DFT results

crystal & space group & system & method & P-O bond distance at the defect site [Å] \\
\hline
4H-SiC & P63mc & P on Si's site next to interstitial O, 4H polytype, charge -1, Cs symmetry & RPBE at r²SCAN's lattice & 1.792 \\